Formula	Theory	Remark	Result
volume diffusion of cobalt in copper	RPBE	the same calculation in r2SCAN missed its lab check	energy of substitutional Co relative to the lowest-energy Co configuration there 0.00 eV; ΔE(Co_Cu–V_Cu) vs. the lowest-energy Co configuration there 1.00 eV
Co diffusion along the (11-23)[1-100] symmetric tilt grain boundary in hcp Ru	DFT (PBEsol)	the same calculation in r2SCAN missed its lab check	energy of substitutional Co relative to the lowest-energy Co configuration there 0.00 eV; ΔE(Co_Ru–V_Ru) vs. the lowest-energy Co configuration there 1.75 eV; energy of interstitial or interstitialcy Co above the most favourable Co configuration there 1.07 eV